monoclinic MgZn3S3Se (Cm, no. 8) by DFT (r2SCAN) -> density 3.891 g cm⁻³, mean NN distance 2.361 Å, lattice parameter a 12.92 Å, length of lattice vector b 3.906 Å, cell parameter along the c axis 6.790 Å, β (conventional cell) 99.91 degrees
ErPtP (F-43m) by DFT (PBEsol) -> density 10.95 g cm⁻³, mean NN distance 2.686 Å, lattice parameter a 6.202 Å, mean distance d_avg of the 4 nearest atoms from the P site 2.686 Å
Cs2Rb2I3Br (Cm) by DFT (r2SCAN) -> density 3.575 g cm⁻³, mean NN distance 3.662 Å, lattice parameter a 20.41 Å, length of lattice vector b 5.108 Å, cell parameter along the c axis 8.870 Å, β (conventional cell) 115.7 degrees
orthorhombic Ga4InN5 (Immm, no. 71) by hybrid DFT (HSE06) -> density 7.702 g cm⁻³, mean NN distance 2.093 Å, lattice parameter a 3.029 Å, length of lattice vector b 4.332 Å, cell parameter along the c axis 15.24 Å, Ga–neighbour distance averaged over the 6 closest atoms 2.137 Å
BaSr2Ca2O5 (C2/m) by DFT (r2SCAN) -> density 4.727 g cm⁻³, mean NN distance 2.459 Å, lattice parameter a 12.06 Å, length of lattice vector b 3.574 Å, cell parameter along the c axis 8.841 Å, β (conventional cell) 119.4 degrees
orthorhombic Sr2PtGe (Amm2, no. 38) by DFT (r2SCAN) -> density 6.433 g cm⁻³, mean NN distance 2.814 Å, lattice parameter a 4.544 Å, length of lattice vector b 4.785 Å, cell parameter along the c axis 10.52 Å, mean distance d_avg of the 2 nearest atoms from the Pt site 2.486 Å
orthorhombic BaSrAg4Ge2Si2 (Amm2, no. 38) by DFT (r2SCAN) -> density 6.591 g cm⁻³, mean NN distance 2.693 Å, lattice parameter a 6.373 Å, length of lattice vector b 6.388 Å, cell parameter along the c axis 10.62 Å, Sr–neighbour distance averaged over the 16 closest atoms 3.441 Å
NbNi2Zn (P4/mmm) by DFT (r2SCAN) -> density 8.928 g cm⁻³, mean NN distance 2.535 Å, lattice parameter a 2.741 Å, cell parameter along the c axis 6.824 Å, mean distance d_avg of the 14 nearest atoms from the Zn site 2.691 Å
rhombohedral CdMg6S7 (R3m, no. 160) by DFT (r2SCAN) -> density 2.482 g cm⁻³, mean NN distance 2.456 Å, lattice parameter a 4.026 Å, cell parameter along the c axis 69.04 Å, mean distance d_avg of the 4 nearest atoms from the Mg site 2.456 Å
NbMoAgAl5 (Pmm2) by DFT (r2SCAN) -> density 5.731 g cm⁻³, mean NN distance 2.669 Å, lattice parameter a 3.725 Å, length of lattice vector b 3.810 Å, cell parameter along the c axis 8.813 Å, mean distance d_avg of the 12 nearest atoms from the Ag site 2.825 Å
orthorhombic Mg4HgSe2Te3 (Imm2, no. 44) by hybrid DFT (HSE06) -> density 4.505 g cm⁻³, mean NN distance 2.700 Å, lattice parameter a 4.472 Å, length of lattice vector b 4.473 Å, cell parameter along the c axis 30.90 Å, mean distance d_avg of the 4 nearest atoms from the Hg site 2.819 Å
trigonal Ta2Si3C5 (P3m1, no. 156) by DFT (r2SCAN) -> density 7.066 g cm⁻³, mean NN distance 1.940 Å, lattice parameter a 3.184 Å, cell parameter along the c axis 13.55 Å, mean distance d_avg of the 4 nearest atoms from the Ta site 2.073 Å
orthorhombic NiAgIn (Imma, no. 74) by DFT (r2SCAN) -> density 8.480 g cm⁻³, mean NN distance 2.626 Å, lattice parameter a 5.574 Å, length of lattice vector b 6.498 Å, cell parameter along the c axis 6.085 Å, mean distance d_avg of the 10 nearest atoms from the Ag site 2.866 Å
orthorhombic PbSbNO2 (Ima2, no. 46) by DFT (r2SCAN) -> density 9.287 g cm⁻³, mean NN distance 2.129 Å, lattice parameter a 8.224 Å, length of lattice vector b 5.730 Å, cell parameter along the c axis 5.691 Å, mean distance d_avg of the 8 nearest atoms from the Pb site 2.763 Å
tetragonal Cd2STe (I41/amd, no. 141) by DFT (r2SCAN) -> density 6.576 g cm⁻³, mean NN distance 2.721 Å, lattice parameter a 5.803 Å, cell parameter along the c axis 11.53 Å, Te–neighbour distance averaged over the 6 closest atoms 2.976 Å
rhombohedral LuLaN2 (R-3m, no. 166) by DFT (r2SCAN) -> density 8.975 g cm⁻³, mean NN distance 2.474 Å, lattice parameter a 3.535 Å, cell parameter along the c axis 17.53 Å, mean distance d_avg of the 3 nearest atoms from the N site 2.436 Å
L12 HfPt3 (Pm-3m, no. 221) by DFT (r2SCAN) -> density 19.71 g cm⁻³, mean NN distance 2.833 Å, lattice parameter a 4.007 Å, mean distance d_avg of the 12 nearest atoms from the Pt site 2.833 Å
Ga3AlBSb5 (Imm2) by DFT (r2SCAN) -> density 5.316 g cm⁻³, mean NN distance 2.570 Å, lattice parameter a 4.202 Å, length of lattice vector b 4.213 Å, cell parameter along the c axis 30.19 Å, mean distance d_avg of the 4 nearest atoms from the Sb site 2.592 Å
BaNiCuSi (P63mc) by DFT (r2SCAN) -> density 5.847 g cm⁻³, mean NN distance 2.573 Å, lattice parameter a 4.095 Å, cell parameter along the c axis 11.25 Å, mean distance d_avg of the 14 nearest atoms from the Ba site 3.493 Å
tetragonal Zr6WPt (I4/mmm, no. 139) by DFT (r2SCAN) -> density 9.269 g cm⁻³, mean NN distance 2.928 Å, lattice parameter a 4.712 Å, cell parameter along the c axis 14.95 Å, mean distance between the Zr site and its first-shell neighbors 3.140 Å
tetragonal Pd3FeAg2 (P4/mmm, no. 123) by DFT (r2SCAN) -> density 10.63 g cm⁻³, mean NN distance 2.697 Å, lattice parameter a 2.901 Å, cell parameter along the c axis 10.97 Å, mean distance d_avg of the 14 nearest atoms from the Ag site 2.976 Å
monoclinic WMo2STe4Se (Cm, no. 8) by r2SCAN+rVV10 -> density 7.648 g cm⁻³, mean NN distance 2.572 Å, lattice parameter a 17.78 Å, length of lattice vector b 3.436 Å, cell parameter along the c axis 7.344 Å, β (conventional cell) 105.1 degrees
orthorhombic CaGa2Te4 (Cccm, no. 66) by DFT (r2SCAN) -> density 5.125 g cm⁻³, mean NN distance 2.739 Å, lattice parameter a 6.760 Å, length of lattice vector b 11.48 Å, cell parameter along the c axis 11.52 Å, Ga–neighbour distance averaged over the 4 closest atoms 2.643 Å
monoclinic Na2MnSnSTe3 (Cm, no. 8) by DFT (PBEsol) -> density 4.422 g cm⁻³, mean NN distance 2.599 Å, lattice parameter a 7.814 Å, length of lattice vector b 8.734 Å, cell parameter along the c axis 7.300 Å, β (conventional cell) 107.0 degrees